DFT results

Within DFT-HSE06, Ba5Sn3 in I4/mcm (r2SCAN structure) (remark: its Fermi surface is small, so slight doping could change this greatly) is found to have an average Fermi velocity of 2.77 ×10⁵ m/s. Ti2GaC MAX phase (crystal structure from r2SCAN) was studied in DFT-PBEsol, where its average Fermi velocity equals 4.84 ×10⁵ m/s.